Q: What does LDA give for Mn4FePtNi4 (P4/m, tetragonal)?
A: The formation energy from the elements is 0.14 eV atom⁻¹.